{"compound": "surface reaction CH3CH2I* → C2H5* + I* over Ru(0001) in the presence of 2.5 adsorbed acac groups per nm²", "system": "1.59 nm² cell, acac: acetylacetonate", "method": "harmonic transition-state theory on rev-vdW-DF2", "remark": "this method missed its lab check on clean surfaces' barriers; any barrier to entering the layer is left out", "log10 of the reaction probability per collision from the gas (300 °C, if the layer doesn't block it)": 0.0}